Simulation summary

[DD-PBE0 on HSE06 geometries] wurtzite AlN (space group P63mc), N on Al's site, charge -3, spin 1/2, about C1 symmetry, nucleus: Al with 4 N at 1.81 to 1.90 Å, 2.33 Å from the atom with the most spin (remark: the isotropic part lacks core polarization): isotropic ²⁷Al hyperfine coupling a = 4.99 MHz, axial ²⁷Al hyperfine coupling b (A∥ = a + 2b) = 2.13 MHz
[r²SCAN on HSE06 geometries] sapphire (aluminum(III) oxide), substitutional Ge on the Al site (Ge(Al)), charge 0, spin 1/2, about C3 symmetry, nucleus: Al with 6 O at 1.84 to 1.99 Å, 3.46 Å from the atom with the most spin, mean of 3 alike (remark: this charge is never the stable one; the isotropic part lacks core polarization): isotropic ²⁷Al hyperfine coupling a = 3.32 MHz, axial ²⁷Al hyperfine coupling b (A∥ = a + 2b) = 0.71 MHz
[DD-PBE0 on HSE06 geometries] α-quartz SiO2 (space group P3221), Al on Si's site next to Al on Si's site, charge -1, spin 1/2, about C1 symmetry, nucleus: Al with 4 O at 1.70 to 1.82 Å, part of the defect, 1.82 Å from the atom with the most spin (remark: the isotropic part lacks core polarization): isotropic ²⁷Al hyperfine coupling a = -24.9 MHz, axial ²⁷Al hyperfine coupling b (A∥ = a + 2b) = 1.18 MHz
[HSE] sinoite (disilicon dinitride oxide), substitutional Al on the Si site (Al(Si)), charge +1, spin 1, about C1 symmetry, nucleus: Al with 1 O at 1.67 Å and 3 N at 1.79 to 1.90 Å, part of the defect, 1.88 Å from the atom with the most spin (remark: the isotropic part lacks core polarization): isotropic ²⁷Al hyperfine coupling a = -23.5 MHz, axial ²⁷Al hyperfine coupling b (A∥ = a + 2b) = -0.41 MHz
[r²SCAN on HSE06 geometries] elemental silicon, Al-vacancy complex (Al(Si)–V(Si)), charge -1, spin 1, about D3d symmetry, nucleus: Al with 6 Si at 2.74 to 2.76 Å, part of the defect, 2.74 Å from the atom with the most spin (remark: the ground state is unsure; the isotropic part lacks core polarization): isotropic ²⁷Al hyperfine coupling a = -64.0 MHz, axial ²⁷Al hyperfine coupling b (A∥ = a + 2b) = 0.58 MHz
[r²SCAN on HSE06 geometries] tetragonal strontium titanium trioxide (space group I4/mcm), substitutional Al on the Ti site (Al(Ti)), charge +1, spin 1, about C1 symmetry, nucleus: Al with 6 O at 1.87 to 1.94 Å, part of the defect, 1.94 Å from the atom with the most spin (remark: some of the distortion may be the host's own; the isotropic part lacks core polarization): isotropic ²⁷Al hyperfine coupling a = -16.0 MHz, axial ²⁷Al hyperfine coupling b (A∥ = a + 2b) = -0.11 MHz